Compound  Symmetry  Case  Theory  Remark  E_vac − E_F [eV]
U2Pd2Sn  P4/mbm, #127  (100)-oriented surface, d_slab = 3.7 Å  GAM  doubtful  3.63
Hf2MnRh  Fm-3m, #225  (110)-oriented surface, d_slab = 4.5 Å  r2SCAN meta-GGA  doubtful  4.12